Calculated properties

- HfTiS₂Se₂ [Pm], nanosheet, 2-layer stack: r²SCAN+D3(BJ) ionisation energy 5.86 eV
- Ag₂B₂TeSe₃ [P1]: GW (G0W0 from PBE) 50th-percentile optical transition energy 5.199 eV
- celestine (SrSO₄), (001) slab, film thickness 10.3 Å: HSEsol ionisation energy 8.22 eV
- VCo7 [P-6m2]: PBEsol+DMFT largest lasting magnetic moment of any d shell in the paramagnetic regime 0.629 μ_B, maximum instantaneous local moment of a d shell 1.885 μ_B
- LaNiSb [P6₃/mmc], (112̄0) slab, film thickness 8.7 Å: HSEsol calculated Eg^dir 0.535 eV
- In₄Ga₃N₇ [Cm], Hg substituting for In (Hg_In) (site 3 of 4), 1 out of 12: r2SCAN a 5.843 Å, lattice constant b 3.374 Å, unit cell dimension c 19.70 Å, ⟨d⟩ from the doped site to its 4 NNs 2.239 Å, atomic volume change ΔΩ/Ω0 0.278 %
- Sr₂Ag₂Ge [C2/c]: PET-OMat-S (machine-learned potential) formation energy from the elements -0.36 eV/atom
- Mg₁₄InBi [P6̄m2], Li substituting for Mg (Li_Mg) (next to 1 Bi, 1 In and 10 Mg), 1 out of 42: PBEsol (remark: doubtful) DOS near EF (about ±0.4 eV) 0.415 states/eV per atom
- Ba₂AlBiO₆ [Fm3̄m]: r2SCAN formation energy from the elements -2.49 eV/atom
- AlNbO₄ [C2/c]: r2SCAN ρ_calc 5.383 g/cc, mean nearest-neighbor separation 1.847 Å, a 6.277 Å, lattice constant b 10.15 Å, unit cell dimension c 4.694 Å, β (conventional cell) 130.6 degrees
- Mg₂SiO₄ [Cmc2₁]: HSEsol calculated maximum bandgap in the neighbourhood of the Fermi energy 6.939 eV, calculated HOMO-LUMO gap 6.939 eV [measured: Mg2SiO4 (forsterite, Pnma): band gap 8.7 eV (300 K, normal-incidence specular reflectance)]
- Rb₂NaP [P6₃/mmc], (101̄0) slab, film thickness 13.7 Å: sX-LDA ionisation energy 2.48 eV